DFT results

Calculations on gaseous Mo(PH2)Cl3 with PBE0-D3(BJ)//ωB97X-D3(BJ) (remark: the singlet is spin-contaminated, so the true gap may be twice this) yield a ΔE(triplet → singlet) of 34.9 kJ/mol.
With r2SCAN on PBEsol geometries, we obtain for Re on Ta's site at the 1/2⟨111⟩ 71° mixed dislocation in Ta in Im-3m (Burgers vector 1/2⟨111⟩, line along ⟨111⟩, glide plane (110), one defect per 8.5 Å of line) (remark: this method missed its lab check) a binding energy to the dislocation (positive = attractive) of 0.10 eV.
Calculations on the (Y_Hf + H_i) complex in HZO (HfZrO4) in Pc (-2 charge state, polar o-phase, Hf and Zr ordered on alternate (001) planes) with r²SCAN (remark: such values missed their lab check, which had only other elements; the frozen core may make Hf's shifts 10 to 20% too large) yield an initial-state Hf 4f core-level shift ΔEB with respect to the perfect crystal for the atom at 2.7 Å from the defect centre of -0.18 eV.
With rev-vdW-DF2, we obtain for solid C3H12BN (SMILES [BH3-][NH2+]CCC) (molecular crystal, space group P21/c, Z = 4 in the primitive cell) a B-N bond length (avg.) of 1.598 Å, a smallest intermolecular B–H separation of 2.42 Å, a shortest H···H contact between neighboring molecules of 1.80 Å and a smallest intermolecular N–B separation of 3.35 Å.
With r2SCAN with HSE06 band edges, we obtain for Fe_i in bromellite (beryllium oxide) (remark: a lower state may be missing; the guest may have taken a host atom's site) a ZPL energy for electron capture by the +2 charge state of 5.27 eV, a lattice relaxation energy for electron capture by the +2 charge state of 1.08 eV, a mean phonon energy Eph for capture of an electron by the +2 charge state of 112 meV, a lower bound on the HR factor for electron capture at charge +2 of 9.7, a classical energy barrier to non-radiative electron capture by the defect in charge state +2 of 4.04 eV and a luminescence band width at 300 K for capture of an electron by the defect with charge +2 of 0.83 eV.
With B3LYP-D4/C-PCM, we obtain for H3PO4-induced splitting of Si(OH)2F-OSi(OH)3 (SiO2 model cluster) at its Si–O bond with H3O⁺ as co-reactant under aqueous conditions (3 extra explicit H2O, [preassociated etchant] = 1 M, associative mechanism) (remark: this method missed its lab check) a ΔG(lower → upper point) at T = 25 °C using the barrier-determining pair from ωB97M-V of 48.7 kJ/mol.
Calculations on an intermediate of the gas-phase protolysis Ru(CH2CHCH2)2(cod) + HCl → Ru(CH2CHCH2)(cod)Cl + CH3CHCH2 (singlet, whose only reacting bonds are the old Ru-C and the new H-C; cod: 1,5-cyclooctadiene) with PW6B95-D3(BJ)//ωB97X-D3(BJ) (remark: not checked against measurements) yield an enthalpy relative to the separated reactants at 298 K of 58.9 kJ/mol.
With RPBE//rev-vdW-DF2, we obtain for the reaction SiH(CH3)3* → SiH(CH3)2* + CH3* on Mo(110) precovered with 2.3 acac per nm² (1.75 nm² cell, acac: acetylacetonate) (remark: the layer has a lower arrangement that the search missed; only an estimate, as no saddle converged; further bonds break past the saddle) an apparent activation energy relative to the gas-phase reactant of 2.63 eV.
With HSE06 on r2SCAN geometries, we obtain for an O atom (bonded to 1 In, 1 Ga and 1 Zn; 2.87 Å from the defect) at an O vacancy holding one H (charge +1; as H on metal; the missing O was bonded to 4 In; nearest metals In at 2.0 Å, In at 2.0 Å, In at 2.3 Å, In at 3.6 Å and In at 3.6 Å) in amorphous oxide with a metal composition of In:Ga:Zn = 5:1:3 (remark: such values missed their lab check; a learned potential made the glass) an electric quadrupole coupling constant C_Q of the O-17 nucleus of -5.28 MHz.
With PBEsol, we obtain for the band of the symmetric C-H stretch of CH2 bonded to C and N (one mode per cell) at the reacting site after the step Si-H* + Hf(NEtMe)4 → Si-Hf(NEtMe)3* + HNEtMe on Si0.5Ge0.5(100)-(2×1), with one H on each dimer atom (1.2 nm² cell) (remark: one random arrangement of the alloy; the product may have lower forms) a mean bond distance of the stretching bonds of 1.116 Å.
With rev-vdW-DF2, we obtain for fluorine-assisted abstraction H2O* + F* → HF* + OH* on Ir(211) precovered with 12.8 F per nm² (slab cell with a surface area of 1.09 nm²) (remark: this method missed its lab check on clean surfaces' barriers; the layer rearranges into a higher form than its reference, and a lower one may exist; it binds differently on the clean surface; the clean surface's value is doubtful) a TS energy shift, covered minus clean surface, gas-referenced of 0.46 eV.
Calculations on the band of the twist of NH2 bonded to Hf and Si (mixed with the rock of NH2 bonded to Hf and Si; the lower in wavenumber of 2 such; one mode per cell) at the reacting site after the step N-H* + N-Hf(NH2)3* → (N)2Hf(NH2)2* + NH3 (earlier: HfCl4 binds at N-H and loses Cl as HCl, then NH3 replaces the grafted group's Cl with NH2, releasing HCl (three times)) on β-Si3N4(0001) surface terminated with 6.0 NH2 and 6.0 NH per nm² (1.5 nm² per periodic cell) with PBEsol (remark: not checked against measurements; the product may have lower forms; rough, from few k-points) yield a per-cell infrared absorption intensity summed over x and y in the surface plane of 69 km/mol.